First-principles data

compound  system  theory  remark  ECN of Nd  maximum Nd displacement from the ideal position [Å]  average length of the bonds to titanium [Å]  d_min of Ti bonds [Å]  ECN of Ti  maximum Ti displacement from the ideal position [Å]
perovskite-phase BaTiO3 with Nd occupying 1 of the Ba sites and Al occupying 1 of the Ti sites in 8 formula units  one SQS supercell relaxed to zero stress, R3m symmetry  r²SCAN+rVV10  not checked against measurements  10.3  0.29  1.963  1.868  5.6  0.17